First-principles data

* solid Os(C5Me5)(C11H11) (C11H11 has SMILES Cc1ccc(C)[c-]2cccc12), molecular crystal, space group P21/c, 4 formula units per primitive cell, hypothetical packing copied from the Ru analogue: rev-vdW-DF2 mean Os-C bond length 2.202 Å, shortest intermolecular C-H contact 2.62 Å, shortest intermolecular H-H contact 2.21 Å, shortest intermolecular C-C contact 3.42 Å